At the r2SCAN level, InLa4Pd in F-43m shows a La–Pd nearest-neighbor distance of 3.01 Å, a first-neighbor distance r(In–In) of 3.23 Å and a La–In nearest-neighbor distance of 3.50 Å.